Computed values

Formula  Symmetry  Theory  Result
Ni2Pd3Pt3  Immm  HSE06  calculated band gap 0.00 eV
VCo4Pt  P6/mmm, hexagonal  r²SCAN  V 3d electron count per atom (filled states) 3.9; band center ε_3d − EF of occupied V states -2.54 eV; Co 3d electron count per atom (filled states) 7.7; band center ε_3d − EF of occupied Co states -2.87 eV; Pt 5d electron count per atom (filled states) 9.0; band center ε_5d − EF of occupied Pt states -4.41 eV